Calculations on SmTiO3Cl [C2/m] with r²SCAN yield a density of 5.01 g/cm³ and an energy above competing phases of -8 meV/atom. Calculations on MgFe3C [R-3m] with r²SCAN yield a density of 5.70 g/cm³, an energy above competing phases of 127 meV/atom, a cohesive energy of 4.54 eV/atom and a states at Fermi level of 0.32 per eV per atom. As measured, TiAl3 (D0_22, I4/mmm) has a density of 3.369 g/cm³. Calculations on TiAl3 [P63/mmc] with PBE yield a density of 3.37 g/cm³, an energy above competing phases of 85 meV/atom, a cohesive energy of 4.21 eV/atom and a states at Fermi level of 0.62 per eV per atom. Experiment gives PbSnS2 (teallite, Pnma) a density of 6.36 g/cm³ (measured on mineral). With optB86b-vdW, we obtain for PbSnS2 [Pmn21] a density of 6.33 g/cm³ and an energy above competing phases of 25 meV/atom.